Computed values

CsKBeH4 (No. 63) | r2SCAN | electron DOS effective mass: 1.3 m_e | 300 K effective density of conduction-band states N_C: 3.6e+19 cm^-3 | CB1–CB2 separation: 0.46 eV | effective mass of a hole (m*_h): 1.5 m_e | DOS effective mass m*_DOS (holes): 1.8 m_e | effective density of states at the valence band edge at 300 K: 5.9e+19 cm^-3
FrAcSe2 (No. 166) | r2SCAN+rVV10 | electron DOS effective mass: 1.2 m_e | 300 K effective density of conduction-band states N_C: 3.4e+19 cm^-3 | CB1–CB2 separation: 2.12 eV | effective mass of a hole (m*_h): 1.5 m_e | DOS effective mass m*_DOS (holes): 5.5 m_e | effective density of states at the valence band edge at 300 K: 3.2e+20 cm^-3
Na5LiBr6 (C2/m) | r2SCAN+rVV10 | electron DOS effective mass: 0.33 m_e | 300 K effective density of conduction-band states N_C: 4.8e+18 cm^-3 | CB1–CB2 separation: 1.54 eV | effective mass of a hole (m*_h): 2.3 m_e | DOS effective mass m*_DOS (holes): 5.4 m_e | effective density of states at the valence band edge at 300 K: 3.1e+20 cm^-3
PaON (No. 216) | r2SCAN | electron DOS effective mass: 6.6 m_e | 300 K effective density of conduction-band states N_C: 4.3e+20 cm^-3 | CB1–CB2 separation: 0.59 eV | effective mass of a hole (m*_h): 1.4 m_e | DOS effective mass m*_DOS (holes): 7.5 m_e | effective density of states at the valence band edge at 300 K: 5.2e+20 cm^-3
C9H10ClFO2S (P-1) | r2SCAN+rVV10 | electron DOS effective mass: 6.3 m_e | 300 K effective density of conduction-band states N_C: 4e+20 cm^-3 | CB1–CB2 separation: 0.00 eV | effective mass of a hole (m*_h): 12 m_e | DOS effective mass m*_DOS (holes): 8.6 m_e | effective density of states at the valence band edge at 300 K: 6.4e+20 cm^-3
K3CuMg2F9 (C2/m) | r2SCAN | electron DOS effective mass: 16 m_e | 300 K effective density of conduction-band states N_C: 1.6e+21 cm^-3 | gap to the next-higher conduction band in the same spin channel: 4.07 eV | effective mass of a hole (m*_h): 13 m_e | DOS effective mass m*_DOS (holes): 12 m_e | effective density of states at the valence band edge at 300 K: 1.1e+21 cm^-3
Li2HgGa2Cl6 (No. 2) | r2SCAN+rVV10 | electron DOS effective mass: 2.0 m_e | 300 K effective density of conduction-band states N_C: 7.1e+19 cm^-3 | CB1–CB2 separation: 0.86 eV | effective mass of a hole (m*_h): 2.9 m_e | DOS effective mass m*_DOS (holes): 3.1 m_e | effective density of states at the valence band edge at 300 K: 1.4e+20 cm^-3
SbCNS3F6 (No. 2) | r2SCAN+rVV10 | electron DOS effective mass: 13 m_e | 300 K effective density of conduction-band states N_C: 1.2e+21 cm^-3 | gap to the next-higher conduction band in the same spin channel: 0.00 eV | effective mass of a hole (m*_h): 14 m_e | DOS effective mass m*_DOS (holes): 12 m_e | effective density of states at the valence band edge at 300 K: 1.1e+21 cm^-3
RbHg2O2 (No. 2) | r2SCAN | electron DOS effective mass: 1.5 m_e | 300 K effective density of conduction-band states N_C: 4.8e+19 cm^-3 | CB1–CB2 separation: 1.18 eV | effective mass of a hole (m*_h): 2.6 m_e | DOS effective mass m*_DOS (holes): 7.4 m_e | effective density of states at the valence band edge at 300 K: 5e+20 cm^-3
MgBeTe2 (I-42d) | r2SCAN+rVV10 | electron DOS effective mass: 0.38 m_e | 300 K effective density of conduction-band states N_C: 5.9e+18 cm^-3 | CB1–CB2 separation: 0.78 eV | effective mass of a hole (m*_h): 0.65 m_e | DOS effective mass m*_DOS (holes): 1.0 m_e | effective density of states at the valence band edge at 300 K: 2.6e+19 cm^-3
FrBH4 (No. 216) | r2SCAN | electron DOS effective mass: 1.8 m_e | 300 K effective density of conduction-band states N_C: 6e+19 cm^-3 | CB1–CB2 separation: 1.24 eV | effective mass of a hole (m*_h): 2.8 m_e | DOS effective mass m*_DOS (holes): 14 m_e | effective density of states at the valence band edge at 300 K: 1.3e+21 cm^-3
LiVRhGa (No. 216) | r2SCAN | electron DOS effective mass: 1.4 m_e | 300 K effective density of conduction-band states N_C: 4.2e+19 cm^-3 | CB1–CB2 separation: 0.50 eV | effective mass of a hole (m*_h): 0.34 m_e | DOS effective mass m*_DOS (holes): 1.1 m_e | effective density of states at the valence band edge at 300 K: 2.8e+19 cm^-3
Tl4VBr7 (C2/m) | r2SCAN+U+rVV10 | electron DOS effective mass: 9.6 m_e | 300 K effective density of conduction-band states N_C: 7.5e+20 cm^-3 | gap to the next-higher conduction band in the same spin channel: 0.97 eV | effective mass of a hole (m*_h): 1.1 m_e | DOS effective mass m*_DOS (holes): 1.7 m_e | effective density of states at the valence band edge at 300 K: 5.5e+19 cm^-3
NaIn2UBr6 (No. 146) | r2SCAN+U | electron DOS effective mass: 2.1 m_e | 300 K effective density of conduction-band states N_C: 7.7e+19 cm^-3 | gap to the next-higher conduction band in the same spin channel: 0.13 eV | exchange splitting between the conduction band minima of the two spin channels: 0.11 eV | DOS effective mass m*_DOS (holes): 17 m_e | effective density of states at the valence band edge at 300 K: 1.7e+21 cm^-3
NiMn2O6 (No. 162) | r2SCAN+U+rVV10 | electron DOS effective mass: 2.9 m_e | 300 K effective density of conduction-band states N_C: 1.2e+20 cm^-3 | gap to the next-higher conduction band in the same spin channel: 0.00 eV | exchange splitting between the conduction band minima of the two spin channels: 0.35 eV | effective mass of a hole (m*_h): 3.0 m_e | DOS effective mass m*_DOS (holes): 8.9 m_e
Na10YbSn12 (I-43m) | r2SCAN | electron DOS effective mass: 2.8 m_e | 300 K effective density of conduction-band states N_C: 1.2e+20 cm^-3 | CB1–CB2 separation: 0.22 eV | DOS effective mass m*_DOS (holes): 47 m_e | effective density of states at the valence band edge at 300 K: 8.2e+21 cm^-3 | energy offset between the first and second valence bands: 0.01 eV